Computed values

## barium hafnium titanium oxide (Ba3HfTi2O9) [P4/mmm]
MACE-MPA-0 (machine-learned potential) results
E_form: -3.3 eV atom⁻¹